DFT results

Ta3WN4 (Imm2), (010) in-plane biaxial strain of -1%; LAK; D(E) averaged from about 0.2 eV below to about 0.2 eV above EF 0.270 states/eV per atom
Ru2GeSi (P4/mmm); r²SCAN; D(E) averaged from about 0.2 eV below to about 0.2 eV above EF 0.152 states/eV per atom
Ir3Co7 (P3m1), (0001) in-plane biaxial strain of -0.5%; PBEsol; D(E) averaged from about 0.2 eV below to about 0.2 eV above EF 1.027 states/eV per atom; spin polarization ratio near the Fermi energy -19.07 %; largest atomic spin magnetic moment 1.636 μ_B; elastic strain energy 1.202 meV per atom; avg. in-plane stress (+ = tension) -3.141 GPa
SnSi4Ge5 (R3m); PBE (remark: doubtful: the k-mesh, or the interpolation on it, may be too coarse); D(E) averaged from about 0.2 eV below to about 0.2 eV above EF 0.066 states/eV per atom